Calculated properties

Task: estimate the HSE result for triclinic MoZr₂O₆ (P1̄, #2) (remark: the magnetic order is undecided).
Answer: net magnetic moment 0.0 μB per atom